Compound	System	Method	Remark	Electron affinity [eV]
W2S3Se	2D sheet, uniaxial Δa/a_0 = +2%, with a the shortest lattice vector	r2SCAN meta-GGA	doubtful	3.80
CdI2 (cadmium iodide)	2D sheet	vdW-DF-C09	-	3.09
BN (boron nitride)	2D sheet, uniaxial Δa/a_0 = +2.4%, with a the shortest lattice vector	GGA-PBE	-	1.25
Ge4SSeTe2	2D sheet, +1% equibiaxial in-plane strain	rev-vdW-DF2	-	3.94
GeBi2SeTe3	2D sheet	r2SCAN meta-GGA	doubtful	4.37
BiTeI (bismuth telluroiodide)	2D sheet, +1% equibiaxial in-plane strain	r2SCAN meta-GGA	doubtful	4.54
WS2	sheet	revPBE	-	3.88
BiSbS3	sheet	HSE06 hybrid DFT	doubtful	4.99
GaSe (gallium selenide)	2D sheet	PBE+D3(BJ)	-	3.88
PtSe2	sheet	GGA-PBEsol	-	4.36
Cd2SSe	2D sheet	HSE06 hybrid DFT	doubtful	4.33
CdSiCl6	2D sheet	DFT-LDA	-	4.18
MoS2 (molybdenum disulfide)	2D sheet	GGA-PBE	-	4.08
NbReS4	sheet, +4.8% biaxial strain in its plane	HSE06@PBE	-	4.73
In2Ga2SSe3	sheet, +1.5% biaxial strain in its plane	HSE06@PBE	doubtful	4.06
InS	sheet	GGA-PBEsol	-	4.48